Simulation summary

Crystal & Space group & Case & Functional & Density of states within about 0.4 eV of the Fermi level [states/eV per atom] \\
\hline
NbPtCu$_{4}$ & F$\bar{4}$3m & Zn incorporated on the Cu sublattice, 1 out of 16 & r2SCAN & 0.452 \\